Computed values

* Cu₂CdSiSeS₃ [Cm, #8], temperature: 300, mass of: Cu, mass: 107.9: Boltzmann equation in r2SCAN, with Cu's mass set to 107.9 share of κ_lat due to interband phonon tunnelling at 300 K (r2SCAN, Boltzmann equation, mass substitution on one element) 3.01 %, 4-phonon to total scattering rate ratio τ_4ph⁻¹/τ_tot⁻¹ for heat-carrying modes with one element's mass rescaled (phonon BTE, r2SCAN, 300 K) 15.2 %, phonon mean free path at 50% cumulative lattice thermal conductivity at 300 K (BTE, r2SCAN, one element's mass changed) 95.1 nm, lattice thermal conductivity along the a axis at 300 K from the Boltzmann transport equation in r2SCAN with the atomic mass of one element changed 3.45 W/m-K, κL along b at 300 K (r2SCAN, phonon BTE, modified mass for one element) 3.17 W/m-K, phonon thermal conductivity in the c direction at 300 K from the BTE with r2SCAN force constants and one element assigned a different mass 3.04 W/m-K